Computed values

Compound & Case & Method & Remark & Al 2p3/2 chemical shift referenced to the substrate's own Al 2p3/2 line [eV] \\
\hline
amorphous Al2O3 with 7.2 F per nm² & surface Al atom (bonded to F and 3 O, and to Cl of the adsorbate; 3.5 Å below the adsorbate-free surface's top heavy atom) beside intact adsorbed TaCl5, coverage 0.90 per nm² & PBEsol ΔSCF on r²SCAN+rVV10 geometries & its lab check passed, but had no case like this; one small patch, and a learned potential made the glass; the surface is metastable, as it has a lower form; a bond of the surface opens & 0.19 \\